Q: What does r2SCAN+rVV10 give for CrTa2S6(20-1) in #12?
A: The work function is 5.36 eV.